DFT results

Task: estimate the PET-MAD-S 1.6 (machine-learned potential) result for Pb2Si3Ge5 (R3m).
Answer: shear modulus (Hill average) 29.52 GPa, Young's modulus (Hill average) 75.92 GPa, elastic constant C11 101.3 GPa, elastic constant C12 35.50 GPa, elastic constant C13 36.43 GPa and elastic constant C33 112.7 GPa

Q: What does PET-MAD-S 1.6 (machine-learned potential) give for In2AlAs2Sb (I-4m2)?
A: The shear modulus (Hill average) is 27.58 GPa, the Young's modulus (Hill average) is 71.13 GPa, the elastic constant C11 is 97.65 GPa, the elastic constant C12 is 28.34 GPa, the elastic constant C13 is 43.71 GPa and the elastic constant C33 is 80.80 GPa.

Task: estimate the SevenNet-l3i5+D3(BJ) (machine-learned potential) result for Hf2SnGeO8 (Immm).
Answer: shear modulus (Hill average) 95.53 GPa, Young's modulus (Hill average) 248.2 GPa, Poisson's ratio (Hill average) 0.299, longitudinal speed of sound in a polycrystal 6.479 km/s, transverse speed of sound in a polycrystal 3.467 km/s and elastic Debye temperature 506.7 K

Task: estimate the SevenNet-l3i5 (machine-learned potential) result for Sr2AsNbO6 (P4/mmm).
Answer: shear modulus (Hill average) 64.18 GPa, Young's modulus (Hill average) 164.2 GPa, elastic constant C11 261.8 GPa, elastic constant C12 70.01 GPa, elastic constant C13 70.67 GPa and elastic constant C33 185.1 GPa

Q: What does GFN1-xTB (tight binding) give for SnSi4Ge5 (I-4m2)?
A: The shear modulus (Hill average) is 33.88 GPa, the Young's modulus (Hill average) is 88.17 GPa, the elastic constant C11 is 126.7 GPa, the elastic constant C12 is 39.02 GPa and the elastic constant C13 is 57.09 GPa.

Task: estimate the PBEsol result for CaMgZn4As4 (P2/m).
Answer: shear modulus (Hill average) 33.79 GPa and Young's modulus (Hill average) 86.58 GPa

Q: What does MACE-MPA-0 (machine-learned potential) give for In3Ga2Sb5 (R3m)?
A: The shear modulus (Hill average) is 19.99 GPa, the Young's modulus (Hill average) is 52.06 GPa, the elastic constant C11 is 75.88 GPa, the elastic constant C12 is 29.86 GPa, the elastic constant C13 is 24.88 GPa and the elastic constant C33 is 83.94 GPa.

Task: estimate the MACE-MPA-0 (machine-learned potential) result for La2CoO4 (Cmmm) (remark: not the ground state).
Answer: shear modulus (Hill average) 55.61 GPa, Young's modulus (Hill average) 146.3 GPa, highest zone-centre vibration of the computed cell 541.8 cm⁻¹, Poisson's ratio (Hill average) 0.315, longitudinal speed of sound in a polycrystal 5.463 km/s and transverse speed of sound in a polycrystal 2.837 km/s